First-principles data

[r²SCAN] PdCuAuAl (F-43m): average Bader charge of Pd = -0.88 e, average Bader charge of Cu = 0.26 e, average Bader charge of Au = -1.30 e, average Bader charge of Al = 1.92 e
[r²SCAN] Ta2V3Cr (R-3m): average Bader charge of Ta = 0.34 e, average Bader charge of V = 0.05 e, average Bader charge of Cr = -0.85 e
[r²SCAN] Sc8IrAg2 (C2/m): average Bader charge of Sc = 1.26 e, average Bader charge of Ir = -4.04 e, average Bader charge of Ag = -3.03 e
[r²SCAN] Zr6O2N (Pnnm): average Bader charge of Zr = 0.86 e, average Bader charge of O = -1.49 e, average Bader charge of N = -1.93 e
[r²SCAN] BaAuF6 (P-1): average Bader charge of Ba = 1.78 e, average Bader charge of Au = 1.89 e, average Bader charge of F = -0.61 e
[r²SCAN] V4W3Ru2 (P-3m1): average Bader charge of V = 0.94 e, average Bader charge of W = -0.45 e, average Bader charge of Ru = -1.20 e
[r²SCAN] Rb3Cd4F12 (Im-3m): average Bader charge of Rb = 0.91 e, average Bader charge of Cd = 1.56 e, average Bader charge of F = -0.75 e
[r²SCAN] PdCuAg2 (P4/mmm): average Bader charge of Pd = -0.27 e, average Bader charge of Cu = 0.20 e, average Bader charge of Ag = 0.03 e
[r²SCAN] Ti6VAl3 (P21/m): average Bader charge of Ti = 0.63 e, average Bader charge of V = -0.68 e, average Bader charge of Al = -1.04 e
[r²SCAN] La3Ni4P4O2 (I4/mmm): average Bader charge of La = 1.85 e, average Bader charge of Ni = 0.07 e, average Bader charge of P = -0.79 e, average Bader charge of O = -1.34 e
[r²SCAN] MgHfTeO6 (P-31c): average Bader charge of Mg = 1.79 e, average Bader charge of Hf = 2.72 e, average Bader charge of Te = 3.43 e, average Bader charge of O = -1.32 e
[r²SCAN] V2MnRh3 (Cmmm): average Bader charge of V = 1.12 e, average Bader charge of Mn = 0.64 e, average Bader charge of Rh = -0.96 e
[r²SCAN+rVV10] CsZnGaBr4 (P21/m): average Bader charge of Cs = 0.86 e, average Bader charge of Zn = 1.01 e, average Bader charge of Ga = 0.67 e, average Bader charge of Br = -0.64 e
[r²SCAN+rVV10] C18H12Br2F4N2 (P-1): average Bader charge of C = 0.25 e, average Bader charge of H = 0.05 e, average Bader charge of N = -1.29 e, average Bader charge of Br = 0.06 e, average Bader charge of F = -0.68 e
[r²SCAN] ordered RhIn0.5Ga0.5 (P4/mmm): average Bader charge of Rh = -0.66 e, average Bader charge of In = 0.66 e, average Bader charge of Ga = 0.67 e
[r²SCAN+rVV10] Th2OsI2 (R-3m): average Bader charge of Th = 1.73 e, average Bader charge of Os = -2.16 e, average Bader charge of I = -0.65 e
[r²SCAN] AlPaVO6 (P312): average Bader charge of Al = 2.59 e, average Bader charge of Pa = 3.08 e, average Bader charge of V = 2.21 e, average Bader charge of O = -1.31 e
[r²SCAN] NiAuIn2 (Imm2): average Bader charge of Ni = -0.26 e, average Bader charge of Au = -0.67 e, average Bader charge of In = 0.46 e
[r²SCAN] HfTi6Sn6 (P6/mmm): average Bader charge of Hf = 1.30 e, average Bader charge of Ti = 0.92 e, average Bader charge of Sn = -1.14 e
[r²SCAN] Ni2CoSe4 (Imma): average Bader charge of Ni = 0.43 e, average Bader charge of Co = 0.56 e, average Bader charge of Se = -0.36 e
[r²SCAN+rVV10] Ba5As3 (P63/mcm): average Bader charge of Ba = 1.18 e, average Bader charge of As = -1.87 e
[r²SCAN+rVV10] PbCd5Cl12 (C2/m): average Bader charge of Pb = 1.32 e, average Bader charge of Cd = 1.21 e, average Bader charge of Cl = -0.62 e
[r²SCAN+U] SrCaCoF6 (P-31c): average Bader charge of Sr = 1.74 e, average Bader charge of Ca = 1.67 e, average Bader charge of Co = 1.54 e, average Bader charge of F = -0.83 e
[r²SCAN+U] ordered K0.5Li0.5NpBr4 (P-1): average Bader charge of K = 0.85 e, average Bader charge of Li = 0.92 e, average Bader charge of Np = 2.01 e, average Bader charge of Br = -0.72 e